crystal  system  method  remark  polar displacement parallel to a averaged over zirconium sites [Å]  b component of the average Zr polar displacement [Å]  mean polar displacement Δ_Zr along c [Å]
8-formula-unit perovskite SrZrO3 cell containing 1 La and 1 Na in place of Sr atoms  most stable configuration found, stress-free, Pm symmetry, pseudocubic setting (a ≤ b ≤ c)  LDA  not checked against measurements; includes local shifts around the defects  0.000  0.012  0.029